Computed values

* Na3LiCu4O4 [#44]: DFT (PBEsol) (remark: doubtful: the cell and its end members may not have kept one structure) energy of mixing from LiCuO and NaCuO in the I4/mmm structure 31.33 meV/atom